DFT results

formula	symmetry	case	method	result	expt.
delafossite LaCuO2	R-3m	temperature: 300, grain: 20	Boltzmann equation in r²SCAN	Tr(κ_L)/3 at 300 K from DFT (r2SCAN) and the Boltzmann transport equation 15.41 W m-1 K-1; lattice thermal conductivity along the least conductive direction at 300 K (BTE, r2SCAN) 12.66 W m-1 K-1; κ_ph anisotropy ratio (max/min, 300 K, r2SCAN-BTE) 1.65; r2SCAN BTE mode-averaged phonon linewidth normalized by frequency at 300 K 2.6 %; ratio of coherence conductivity κ_c to total lattice thermal conductivity κ_L at 300 K (BTE with the r2SCAN functional) 1 %; r2SCAN lattice thermal conductivity at 300 K for a grain size of 20 nm 3.6 W m-1 K-1	-
Sc2ZrS4 (scandium zirconium sulfide)	#12	-	DFT (r2SCAN)	formation energy -2.07 eV per atom	-
Li3AuS2 (lithium gold sulfide)	#132	-	r²SCAN+rVV10	electron effective mass m* 0.46 mₑ	-
LiSc2O3 (lithium scandium oxide)	#71	-	DFT (r2SCAN)	smallest principal plasma frequency ħω_p 3.58 eV; fraction of incident solar radiation absorbed by a flat surface 47 %; −Re(ε)/Im(ε) at a wavelength of 633 nm 0.87; reflectivity R(λ = 633 nm) 57 %; luminous transmittance in daylight (10 nm film) 85 %; polarization contrast in reflectance at 633 nm 40 points	-
Sc2Os intermetallic	#139	-	anisotropic Eliashberg theory in PBEsol	superconducting transition temperature from anisotropic Eliashberg theory 0.0 K	-
Sr3TeO6	#148	-	hybrid DFT (HSE06)	theoretical direct gap E_g^dir 5.52 eV	-
LiMg2HgCd2 intermetallic	#51	wavelength: 250, thickness: 10	DFT-PBEsol	smallest principal plasma frequency ħω_p 5.86 eV; ratio of the two largest principal plasma energies (smaller/larger) 0.92; reflectivity R(λ = 250 nm) 78 %; −Re(ε)/Im(ε) at a wavelength of 250 nm 3.05; L* value 93; red–green coordinate a* 0.00	-
pyrite CoS2	-	-	DFT (r2SCAN)	magnetic moment per atom 0.33 μB per atom	saturation moment per atom 0.27 μB (pyrite, given as unpaired electrons per Co, saturation magnetization)
Ti4Ag7Zn2Ga3 intermetallic	#123	-	r²SCAN+rVV10	magnetic moment per atom 0.00 μB per atom	-
CdSrSiS4	#40	-	r²SCAN+rVV10	formation energy -1.33 eV per atom	-
HfRuH3	Cmcm	-	DFT (r2SCAN)	formation energy -0.42 eV per atom	-
LiCu3S8	R-3	-	DFT-PBEsol	volume per atom 15.8 Å³ per atom	-
TiTa2NbB4 (titanium tantalum niobium boride)	#25	-	DFT (r2SCAN)	magnetic moment per atom 0.00 μB per atom	-
ScBe5 intermetallic	#191	-	DFT (r2SCAN)	formation energy -0.21 eV per atom	-
BeSe	P63/mmc	-	DFT (r2SCAN)	formation energy -0.37 eV per atom	-
CaSi2H4I2	#12	-	DD-r²SCANH with spin-orbit coupling	difference between the lowest direct and fundamental band gaps (E_dir − E_g) in DD-r2SCANH 0.42 eV	-
AlAsO4	P2/c	-	DFT (r2SCAN)	formation energy -2.14 eV per atom	AlAsO4 (P3121): formation enthalpy -1431.1 kJ/mol (298.15 K)
BiCuO2 (bismuth copper oxide)	#11	-	DFT-PBEsol	formation energy -0.91 eV per atom	-
InGaSe3	P61	-	DFT (r2SCAN)	ε(0) 11.7	-
Ca2Tl5Sb (calcium thallium antimonide)	#123	-	r²SCAN, from the optical spectrum	free-carrier plasma energy 6.37 eV	-
CaZnPF	P4/nmm	temperature: 300	self-consistent phonons (a learned potential corrected by r²SCAN, on DFT's structure as the potential relaxed it when warm)	static frequency of the softest supercell mode at 300 K from SCPH with an r2SCAN-corrected MLIP 46 cm⁻¹; lowest static phonon frequency among unit-cell-doubling modes at 300 K from SCPH using an r²SCAN-corrected interatomic potential 46 cm⁻¹; static frequency of the lowest Γ-point optical phonon at 300 K from SCPH with an r2SCAN-corrected potential 77 cm⁻¹; lowest optical ω_static(Γ), if polar (SCPH, 300 K, r2SCAN-corrected MLP) 77 cm⁻¹; degree of anharmonicity at 300 K (SCPH, machine-learned potential corrected to r2SCAN) 0.27; mean atomic volume at 300 K by SCPH with an r²SCAN-corrected machine-learned force field 16.63 Å³ per atom	-
MoSeS	#186	temperature: 300, bands: hse06, carriers: holes, doping: 19	AMSET (r²SCAN's bands fitted to HSE06's, with spin-orbit coupling)	hole POP scattering rate at 300 K (undoped crystal) 1.8 per ps; Seebeck coefficient calculated with AMSET at 300 K and a hole concentration of 10¹⁹ cm⁻³ 300 μV K⁻¹	-
RaMgBiSb	P4/nmm	-	r²SCAN+rVV10	ρ 6.92 g/cm^3; formation energy ΔE_cp relative to the most competing phases -10 meV per atom; atomisation energy per atom 3.05 eV per atom; density of states at the Fermi level 0.18 per eV per atom	-
K2Bi2Ta2WO12	R-3	-	DFT (r2SCAN)	magnetic moment per atom 0.00 μB per atom	-
NaSrPd2H4 (sodium strontium palladium hydride)	#123	-	DFT (r2SCAN)	magnetic moment per atom 0.00 μB per atom	-
Li3Ga4 intermetallic	#160	-	DFT (r2SCAN)	formation energy -0.35 eV per atom	-
Li2ZnTiO4 (lithium zinc titanium oxide)	#82	-	DFT (r2SCAN)	formation energy -2.51 eV per atom	-
LuRhZn2 intermetallic	#225	-	r²SCAN+rVV10	magnetic moment per atom 0.00 μB per atom	-
ZrRb2OCl4	#123	-	r²SCAN+rVV10	ρ 3.11 g/cm^3; atomisation energy per atom 4.52 eV per atom	-
AlSnO3 (aluminum tin oxide)	#162	-	r²SCAN+rVV10	formation energy -2.42 eV per atom	-
K2Sn2BiAs (potassium tin bismuth arsenide)	#29	-	HSE06 with spin-orbit coupling	fraction of the CBM spin texture along a single axis (HSE06) 52 %; conduction-band-edge spin splitting calculated with HSE06 42 meV; bandgap calculated using HSE06 with SOC 0.21 eV; single-axis spin fraction at the valence band edge in HSE06 66 %; HSE06 spin-splitting energy ΔE at the VBM 149 meV; Rashba spin-orbit coupling parameter at the bottom of the conduction band in HSE06 1.61 eV Å	-
BaIn2Pb2	I4/mmm	-	DFT-PBEsol	formation energy -0.28 eV per atom	-